Simulation summary

| Crystal | System | Functional | Remark | Result |
|---|---|---|---|---|
| bare (111)-oriented copper surface | ordered monolayer of the amine C18H39N (R-NH2 → RNH2*, R = octadecyl), 4.55 molecules per nm², 1 per cell | BEEF-vdW on rev-vdW-DF2 geometries | not checked against measurements | monolayer formation energy per molecule from the uncoated substrate and the vapor (negative values favorable) -1.42 eV; bare-surface work function Φ0 4.98 eV |
| clean (0001) facet of α-phase Al2O3 | ordered monolayer of the carboxylic acid C5H10O2 (R-COOH → RCOO* + H*, R = butyl, H* on a surface anion), 3.41 molecules per nm², 2 per cell | optB88-vdW on rev-vdW-DF2 geometries | not checked against measurements; a surface atom has sunk, which raises the work function, and another form may be as low | monolayer formation energy per molecule from the uncoated substrate and the vapor (negative values favorable) -2.73 eV |
| bare (100) surface of TiN | ordered monolayer of the carboxylic acid C7H6O2 (R-COOH → RCOO* + ½ H2, R = phenyl), 4.48 molecules per nm², 2 per cell | rev-vdW-DF2 | not checked against measurements | monolayer formation energy per molecule from the uncoated substrate and the vapor (negative values favorable) -2.59 eV; grafting energy per unit area from the vapour onto the ungrafted surface (negative = favourable) -11.6 eV/nm²; bare-surface work function Φ0 3.18 eV |
| bare (-111) surface of the monoclinic polymorph of HfO2 | ordered monolayer of the carboxylic acid C13H26O2 (R-COOH → RCOO* + H*, R = dodecyl, H* on a surface anion), 4.58 molecules per nm², 2 per cell | rev-vdW-DF2 | not checked against measurements | monolayer formation energy per molecule from the uncoated substrate and the vapor (negative values favorable) -2.96 eV; grafting energy per unit area from the vapour onto the ungrafted surface (negative = favourable) -13.6 eV/nm² |